Q: What does r²SCAN+rVV10 give for the etch step (*O)2Si(OH)2 + H2O(g) + H2O(g) → (*O)Si(OH)3 + *OH + H2O(g) (H2O breaking the Si-O back bond, with a second H2O as the proton's relay) on (0001)-oriented α-quartz (SiO$_2$) with 9.7 × 10¹⁴ geminal surface hydroxyls per cm² (1.44 nm² cell)?
A: The new Si-O bond length in the product is 1.65 Å and the new O-H bond length in the product is 0.97 Å.

Q: What does r²SCAN+rVV10 give for the etch step (*Si)3SiF + MeOH(g) → (*Si)3Si(OCH3) + HF(g) (MeOH replacing F) on Si(111), with one F on each top Si atom (1.15 nm² cell)?
A: The new Si-O bond length in the product is 1.63 Å.